Calculated properties

crystal; symmetry; functional; formation energy from the elements [eV per atom]
tetragonal gadolinium niobium oxide (GdNbO₄); I4₁/amd, no. 141; DFT (r2SCAN); -3.36